First-principles data

## gaseous AlH(iPr), name: hydrido(isopropyl)aluminium
r2SCAN-D4//ωB97X-D3(BJ) results
remark: not checked against measurements
vertical ionization potential: 7.20 eV
vertical electron affinity (VEA): 0.54 eV
adiabatic electron affinity EA_ad: 0.90 eV
vertical detachment energy (VDE) of the anion: 1.12 eV

## adsorbed CCHCHC on Al/Ir-terminated IrAl(110)
rev-vdW-DF2 results
minimum adsorbate–surface C–Ir distance: 2.06 Å
minimum adsorbate–surface C–Al distance: 2.12 Å
longest carbon-carbon bond length in the adsorbate: 1.44 Å
C–H bond distance in the adsorbate: 1.10 Å

## gas-phase reaction GaCl2(NHiPr) → GaCl2(NH2) + propene
ωB97M-V//PBE0-D3(BJ) results
remark: not checked against measurements
ΔrH(298 K): 67.4 kJ mol⁻¹
G(products) − G(reactants) at 298 K and 1 bar: 14 kJ mol⁻¹
G(products) − G(reactants) at 500 K and 1 bar: -25 kJ mol⁻¹
G(products) − G(reactants) at 700 K and 1 bar: -64 kJ mol⁻¹

## orthorhombic La3Sn4 in Cmcm, no. 63, r2SCAN-relaxed structure, a < b < c
HSE06 + Boltzmann transport with a constant mean free path results
remark: the same calculation in r2SCAN missed its lab check
ordinary Hall coefficient R_0 at 295 K in a weak field parallel to a (negative for electron-like carriers): 2.12 ×10⁻¹⁰ m³/C
ordinary Hall coefficient for B ∥ b and ω_cτ ≪ 1 at 295 K (R_H < 0 for electrons): 15.7 ×10⁻¹⁰ m³/C
low-field ordinary R_H (295 K, H ∥ c): 11.4 ×10⁻¹⁰ m³/C
orientationally averaged weak-field ordinary Hall coefficient at 295 K: 9.75 ×10⁻¹⁰ m³/C

## SiCl4 adsorbed on fluorinated monoclinic HfO2(001), with 7.6 bridging F per nm², coverage 0.95 per nm², intact
RPBE-D3//r2SCAN+rVV10 results
remark: not checked against measurements; one of several forms of this termination; the surface is metastable, as it has a lower form; at best metastable, as a reacted form is lower in r2SCAN+rVV10
E_slab+ads − E_slab − E_ads,free: -0.40 eV

## baddeleyite (zirconia), interstitial carbon atom, charge +1, spin 1/2, about C1 symmetry, nucleus: O with 1 C at 1.40 Å and 3 Zr at 2.19 to 2.41 Å, 1.4 Å from the atom with the most spin
PBEsol on HSE06 geometries results
remark: this charge is never the stable one
isotropic ¹⁷O hyperfine constant A_iso: -10.6 MHz
¹⁷O anisotropic HFCC A_aniso (A∥ = A_iso + 2A_aniso): -14.9 MHz
quadrupolar coupling constant χ of oxygen-17: -6.41 MHz
net unpaired spin inside the atomic Voronoi polyhedron: 0.096 electrons

## 3-atom Mn cluster on single-layer hexagonal BN, not reacted with the substrate
DFT (PBEsol) results
remark: the same calculation in r2SCAN+rVV10 missed its lab check
energy of the heaped or upright form less the flat-lying form: -0.44 eV

## fragmentation of surface-bound Al(CH3CH(CH2)CH3)Br into AlBr and CH3CH(CH2)CH3 adsorbates on the aluminum-terminated (110) facet of Al3Ta
harmonic transition-state theory on rev-vdW-DF2 results
remark: this method missed its lab check on barriers; the surface itself rearranges
log10 of the reverse rate coefficient in s⁻¹ per surface site at 300 °C, for unit coverages of the reacting species: 8.4

## c-silicon, diffusion of interstitial hafnium, path: the lowest for long-range travel, charge 0
DFT (PBEsol) results
remark: a change of spin could lower the barrier; the same calculation in r2SCAN missed its lab check
lowest principal value of the migration dipole tensor, P_saddle − ⟨P_ground⟩ with the ground state averaged over its orientations (positive when it dilates the lattice): -4.1 eV
intermediate principal component of the activation elastic dipole, saddle point minus orientation-averaged ground state (positive if it expands the crystal): 6.2 eV
maximum eigenvalue of the elastic dipole difference P_saddle − ⟨P_gs⟩, with ⟨ ⟩ the average over orientations (positive = expansive): 14.3 eV

## cubic nickel monoaluminide in Pm-3m, no. 221, fluorine trapped by the nickel vacancy, F at a site neighboring 2 Al
PBEsol on rescaled r2SCAN geometries results
remark: not checked against measurements
vacancy trapping energy of interstitial fluorine neglecting zero-point energy (positive when trapping is favorable): 2.11 eV
vacancy trap binding energy for the fluorine interstitial (attraction positive, r2SCAN ZPVE included): 2.13 eV

## beta-silicon nitride in P63/m, no. 176, missing nitrogen atom paired with an interstitial hydrogen atom, charge -1, spin 1/2, on the N site with 3 Si at a mean 1.74 Å, about C1 symmetry, nucleus: Si with 4 N at 1.71 to 1.74 Å, 5.48 Å from the atom with the most spin
r2SCAN on HSE06 geometries results
remark: this charge is never the stable one; the isotropic part lacks core polarization
²⁹Si Fermi contact term: -38.7 MHz
anisotropic ²⁹Si hyperfine constant b (A∥ = a + 2b): -2.15 MHz

## gas-phase reaction Si2H6 + H2O → SiH3(OH) + SiH4
ωB97M-V//PBE0-D3(BJ) results
remark: not checked against measurements
ΔrH(298 K): -86.4 kJ mol⁻¹
G(products) − G(reactants) at 298 K and 1 bar: -86 kJ mol⁻¹
G(products) − G(reactants) at 500 K and 1 bar: -86 kJ mol⁻¹
G(products) − G(reactants) at 700 K and 1 bar: -85 kJ mol⁻¹